DFT results

Q: What does r2SCAN+U shifted to the HSE06 gap give for BaNiF4 [Cmc21]?
A: The refractive index at long wavelengths is 1.55, the electronic permittivity is 2.41, the refractive index at 589 nm is 1.56, the birefringence at long wavelengths is 0.024, the birefringence at 589 nm is 0.026 and the Abbe number is 76.

Task: estimate the r2SCAN+U result for NpBaO₃ [Pnma, #62].
Answer: mean Bader basin volume (Ba) 24.1 Å³, mean Bader basin volume (Np) 16.3 Å³ and mean Bader basin volume (O) 15.1 Å³

Q: What does r2SCAN give for Sn₂In₂Ba₂As [C2/m, #12]?
A: The interband ε2 (0.5 eV) is 31, the interband ε2 (0.75 eV) is 24, the interband ε2 (1 eV) is 23, the interband ε2 (1.25 eV) is 19, the interband ε2 (1.5 eV) is 19 and the interband ε2 (2 eV) is 16.

Q: What does r2SCAN give for Ti₃Sm₂Na₂O₁₀ [I4/mmm, #139]?
A: The hydrostatic bulk modulus is 135 GPa.

Task: estimate the r2SCAN + SOC result for Nb₄CsCl₁₁ [Pmma, #51].
Answer: valence spin splitting 0.00 meV, valence spin splitting coefficient α 0.00 eV Å, conduction spin splitting 0.00 meV and conduction spin splitting coefficient α 0.00 eV Å

Task: estimate the r2SCAN result for Ta4RuC2 [Cmcm].
Answer: nearest neighbours (Ta–C) 2.18 Å and nearest neighbours (Ta–Ru) 2.56 Å

Task: estimate the r2SCAN result for Ni3Bi4 [C2/m].
Answer: resistivity times mean free path along worst axis 19.3 ×10⁻¹⁶ Ω m²

Task: estimate the r2SCAN result for PdLa₃N [Pnma, #62].
Answer: mean Bader basin volume (La) 24.7 Å³, mean Bader basin volume (Pd) 34.6 Å³ and mean Bader basin volume (N) 15.8 Å³